Computed values

Calculations on ZnAg₂GeS₂Se₂ [#42] with evGW0@r2SCAN yield a computed band gap of 1.08 eV.